Simulation summary

Fe$_2$Co$_5$ [C2/m], dilute-limit Ir incorporation / r2SCAN / heat of solution of Ir 0.09 eV / heat of solution of Ir at saturation 0.09 eV / change of volume by one atom of Ir 4.2 Å³
Ti$_5$Al$_2$C$_3$ MAX phase, dilute-limit Ir incorporation / r2SCAN / heat of solution of Ir -0.50 eV / heat of solution of Ir at saturation 1.68 eV / change of volume by one atom of Ir -4.0 Å³
TaV$_2$C$_2$ [R-3m], dilute-limit Ir incorporation / r2SCAN / heat of solution of Ir 0.67 eV / heat of solution of Ir at saturation 1.94 eV / change of volume by one atom of Ir 10.9 Å³
NbB$_3$ [C2/c], dilute-limit Ir incorporation / r2SCAN / heat of solution of Ir 1.33 eV / heat of solution of Ir at saturation 1.87 eV / change of volume by one atom of Ir -0.3 Å³
Hf$_3$CN$_2$ [Immm], dilute-limit Ir incorporation / r2SCAN / heat of solution of Ir 2.61 eV / heat of solution of Ir at saturation 3.05 eV / change of volume by one atom of Ir 4.4 Å³
PtSi$_2$ [Pnnm], dilute-limit Ir incorporation / r2SCAN / heat of solution of Ir -1.39 eV / heat of solution of Ir at saturation 0.40 eV / change of volume by one atom of Ir -1.3 Å³
Ti4AlC3 [P63/mmc], dilute Ir solute / r2SCAN / heat of solution of Ir -0.10 eV / heat of solution of Ir at saturation 1.80 eV / change of volume by one atom of Ir -3.7 Å³
Ti9C2N4 [P-3c1], dilute Ir solute / r2SCAN / heat of solution of Ir 1.16 eV / heat of solution of Ir at saturation 2.97 eV / change of volume by one atom of Ir 15.5 Å³